{"compound": "amorphous Si0.29As0.25Se0.46", "method": "r2SCAN with HSE06's shift", "remark": "a learned potential made the glass", "refractive index at 1550 nm": 2.511}
{"compound": "amorphous Ge0.06Sb0.31Se0.63", "method": "r2SCAN with HSE06's shift", "remark": "a learned potential made the glass", "refractive index at 1550 nm": 3.067}
{"compound": "amorphous Ge0.21Te0.62Se0.17", "method": "r2SCAN with HSE06's shift", "remark": "a learned potential made the glass", "refractive index at 1550 nm": 3.926}
{"compound": "amorphous Ge0.21Sb0.45Te0.26Se0.08", "method": "r2SCAN with HSE06's shift", "remark": "a learned potential made the glass", "refractive index at 1550 nm": 5.399}
{"compound": "amorphous Sb0.41Se0.59", "method": "r2SCAN with HSE06's shift", "remark": "a learned potential made the glass", "refractive index at 1550 nm": 3.351}
{"compound": "amorphous Ge0.18As0.42Te0.4", "method": "r2SCAN with HSE06's shift", "remark": "a learned potential made the glass", "refractive index at 1550 nm": 3.861}
{"compound": "amorphous Ge0.24As0.12Te0.64", "method": "r2SCAN with HSE06's shift", "remark": "a learned potential made the glass", "refractive index at 1550 nm": 4.351}
{"compound": "amorphous Sn0.06Ge0.21Se0.28S0.45", "method": "r2SCAN with HSE06's shift", "remark": "a learned potential made the glass", "refractive index at 1550 nm": 2.237}
{"compound": "amorphous Ge37S37Se26", "method": "r2SCAN with HSE06's shift", "remark": "a learned potential made the glass", "refractive index at 1550 nm": 2.435}
{"compound": "amorphous Ge–Te (30 at.% Ge and 70 at.% Te)", "method": "r2SCAN with HSE06's shift", "remark": "a learned potential made the glass", "refractive index at 1550 nm": 4.434}
{"compound": "amorphous Ge0.21As0.24Te0.55", "method": "r2SCAN with HSE06's shift", "remark": "a learned potential made the glass", "refractive index at 1550 nm": 4.220}
{"compound": "amorphous Ge0.28Se0.72", "method": "r2SCAN with HSE06's shift", "remark": "a learned potential made the glass", "refractive index at 1550 nm": 2.457}
{"compound": "amorphous Ga0.15Ge0.08Te0.77", "method": "r2SCAN with HSE06's shift", "remark": "a learned potential made the glass", "refractive index at 1550 nm": 4.179}
{"compound": "amorphous As23Ge19Se58", "method": "r2SCAN with HSE06's shift", "remark": "a learned potential made the glass", "refractive index at 1550 nm": 2.686}
{"compound": "amorphous As0.06Se0.67S0.27", "method": "r2SCAN with HSE06's shift", "remark": "a learned potential made the glass", "refractive index at 1550 nm": 2.511}
{"compound": "amorphous Ge0.16Sb0.05Te0.71S0.08", "method": "r2SCAN with HSE06's shift", "remark": "a learned potential made the glass", "refractive index at 1550 nm": 4.267}